Zr2SSe2Te [Pm]
functional: HSE06+D3(BJ)
bulk modulus B_0: 39 GPa

Co2TiSc [Cmmm]
functional: GGA-PBEsol
spin polarization near E_F: 10.16 %
max. atomic spin moment m_s: 0.589 μ_B

TeSeO6 [R-3], -1.2% strain applied along the [0001] axis
functional: G0W0+BSE
refractive index n at 589 nm with electron-hole interaction: 2.307

AlPdTiLi [F-43m]
functional: r²SCAN
D_calc: 5.441 g/cm3
mean nearest-neighbour distance: 2.652 Å
lattice parameter a: 6.125 Å
⟨d⟩ from the Ti site to its 8 NNs: 2.652 Å

Zn3HgS2Se2 [Pm], ε = +3% along [100], all other strain components zero
functional: HSE
calculated lowest direct bandgap: 1.655 eV
strain-induced change in total energy: 7.471 meV/atom
longitudinal stress in uniaxial tension (+) or compression (−): 3.400 GPa

SrLiP [P-6m2], under biaxial strain of +1.2% in the (11-20) plane
functional: HSE
calculated lowest direct bandgap: 1.747 eV
strain-induced change in total energy: 2.115 meV/atom
mean in-plane stress σ_∥ (positive = tensile): 1.234 GPa

IrNiIn4 [P4/mmm], on the lattice of IrNiSn4
functional: AM05
N(E) within ~0.2 eV of E_F: 0.472 states/eV per atom

Li10N3Br [P-6m2], +2% biaxial strain in the (0001) plane, other dimensions held
functional: r²SCAN
calculated VBM–CBM gap: 1.88 eV

Br3F [Cmc2_1], pressure: 2 GPa
functional: DD-r2SCANH
calculated lowest direct bandgap: 3.607 eV

Zr3HfBr8 [R3m]
functional: r2SCAN+D3(BJ)
orientationally averaged effective hole mass (harmonic average): 0.614 m₀

Ga2Na2OSe3 [C2], ε = +1% along [010], all other strain components zero
functional: r²SCAN
remark: without LO-TO splitting
ω_max(Γ): 623 cm^-1

Y2Ge2O7 [C2/m], under biaxial strain of -1% in the (001) plane
functional: DD-RSH-CAM
calculated lowest direct bandgap: 8.014 eV